First-principles data

When a Zn atom (bonded to 5 O at 1.96 to 2.15 Å) in reduced-density amorphous InGaZnO4 (ρ = 5.53 g cm⁻³) (quenched, defect-free, sample ID 7) is calculated with HSE06 on r2SCAN geometries (remark: such values missed their lab check; a learned potential made the glass), the ⁶⁷Zn quadrupolar coupling constant C_Q is 15.0 MHz. We ran r2SCAN+rVV10 on rocksalt-structured Ga0.75Sc0.25N with substitutional In at a cation fraction of 2.08% (zero stress, one Ga35Sc12InN48 special quasirandom structure (SQS)) (remark: this method missed its lab check) and found that its E − E_wz is 468.5 meV per formula unit. When B2 rhodium aluminide is calculated with HSE06 hybrid DFT (remark: not checked against measurements), the ballistic conductance per unit area across the (001) plane is 0.436 ×10¹⁵ S/m², the ballistic conductance per unit area across the (110) plane is 0.386 ×10¹⁵ S/m², the ballistic conductance per unit area across the (111) plane is 0.392 ×10¹⁵ S/m² and the direction-averaged specific Sharvin conductance is 0.404 ×10¹⁵ S/m². When the band of the symmetric N-H stretch of weakly hydrogen-bonded NH2 bonded to Si (one mode per cell) at the reacting site after the step N-H* + MoO2Cl2 → N-MoO2Cl* + HCl on dimerized Si(100)-(2×1) slab with one Si–NH2 and one Si–H bond per dimer (all Si–NH2 on the same side of the row) (1.2 nm² surface cell) is calculated with rev-vdW-DF2 (remark: not checked against measurements; the product may have lower forms), the IR intensity per cell from the dynamic dipole normal to the surface is 6.8 km/mol. When the (Va_O–H_i) defect complex in m-hafnium dioxide (most favourable atomic arrangement for each defect charge) is calculated with HSE06 hybrid DFT (remark: not checked against measurements), the relaxation volume (charge state -1, electron reservoir at the VBM) is 0.6 Å^3, the relaxation volume (charge state -1, electron reservoir at the CBM) is 0.5 Å^3, the change in formation energy per unit tensile biaxial strain in the (001) plane for charge state -1 with the Fermi level at the valence band maximum is -65 meV/% and the dE^f/dε under [100] uniaxial tension, charge state -1, E_F = E_V is -69 meV/%. When one H2O molecule in a-Ta2O5 (diffusion bottleneck of a single cell, in an Ta5O5 ring, centered 1.7 Å from the closest atom of the guest-free glass, closest contact d(H–O) = 1.77 Å) is calculated with PBE0-D3(BJ) on r2SCAN+rVV10 geometries (remark: not checked against measurements; a learned potential made the glass; for the intact gas, which may also react with the glass; a lower path may be missing), the permeation barrier (highest point on the lowest-barrier path through the glass, relative to the free gas) is 1.15 eV and the diffusion barrier (highest point on the lowest-barrier path through the glass, relative to the lowest-energy site) is 2.27 eV. When S-substituted Al3Ti(110) (Al-terminated, one Al → S, site depth 1.1 Å) is calculated with rev-vdW-DF2, the perpendicular height of sulfur measured from the outermost atoms of the clean surface is -0.98 Å, the off-site relaxation distance of sulfur is 0.12 Å, the distance between S and the closest Ti atom is 2.53 Å, the distance between S and the closest Al atom is 2.82 Å, the net charge on sulfur (Bader partitioning) is -1.33 e and the maximum host-atom displacement Δr_max is 0.21 Å. We ran r2SCAN+rVV10 on a short-circuited Rh(111)/HfO2(001)/Rh(111) capacitor with a polar Pca2_1 film (film: 8 cation layers, single domain, electrodes: FCC Rh strained to film, interfaces: abrupt, polarization reference: cubic fluorite) (remark: not checked against measurements; the electrode is strained by up to 5.8%) and found that its out-of-plane polarization ratio P_mid-film/P_bulk is 110 %.